Calculated properties

tetragonal PtMgBaGe2 (100) surface [I-4m2], 6.6 Å film by DFT (PBEsol) → γ_surf 0.93 J m⁻²
tetragonal Sc2BaAs2 (100) surface [I4/mmm], 6.6 Å film by PET-OMat-S (machine-learned potential) → γ_surf 0.85 J m⁻²
BaMn2PAs [I4mm], Ge substituting for As, 1 in 5 by hybrid DFT (HSE06) → net spin magnetisation per cell 41.7 Bohr magnetons, highest spin moment of any atom 4.008 Bohr magnetons
AuIn2 [Fm-3m], Bi substituting for In, 1 in 16 by DFT (PBEsol) → N(E) within ~0.4 eV of EF 0.342 states/eV per atom
Ag4Al3 [R3], neutral Ag-on-Al antisite, 28-atom cell, Ag-rich by MACE-MPA-0 (machine-learned potential) → defect formation energy -0.23 eV
triclinic SnPb2SeTe2 [P1], neutral tellurium vacancy defect (Vac_Te) (site 2 of 4), 24-atom cell, from the pure elements by PET-MAD-S 1.6 (machine-learned potential) → defect formation energy 2.26 eV
monoclinic ZnSnCdO3 [P21/m] by HISS → effective mass of electrons 0.46 m0
2H-AlCuO2 [P63/mmc], substitutional titanium on the aluminum site (Ti_Al), 1 in 18 by PBEsol+DMFT → maximum dynamically screened moment of a d shell in the paramagnetic state 0.954 Bohr magnetons, highest instantaneous on-site magnetic moment of the d electrons 1.338 Bohr magnetons
monoclinic ordered Ta0.125Nb0.875As0.25P0.75 [Cm], neutral arsenic vacancy defect (Vac_As) (next to 6 Nb), 32-atom cell by HISS → N(E) within ~0.4 eV of EF 0.241 states/eV per atom
Mg2SiO4 [I-42d], neutral Si interstitial, 56-atom cell, from the pure elements by MACE-MPA-0 (machine-learned potential) → defect formation energy 5.19 eV
cubic SnPtLaLi [F-43m], substitutional silver on the platinum site (Ag_Pt), 1 in 8 by DFT (r2SCAN) → ΔE_sub 1.88 eV
GaAlAsSb [P-4m2], neutral Al vacancy (next to 4 As), 32-atom cell, from the pure elements by hybrid DFT (HSE06) (remark: doubtful: it includes the strain energy of another functional's geometry) → defect formation energy 4.30 eV